Ca2LaN (space group P4/nmm) by r2SCAN+rVV10 => wavelength (dip in reflectance) 440 nm, reflectance (dip in reflectance) 16 %
Ta2NbW5 (space group I4/mmm) by r2SCAN => states at the Fermi level per eV per atom of its element (Ta 5d) 0.28, states at the Fermi level per eV per atom of its element (Nb 4d) 0.28, states at the Fermi level per eV per atom of its element (W 5d) 0.33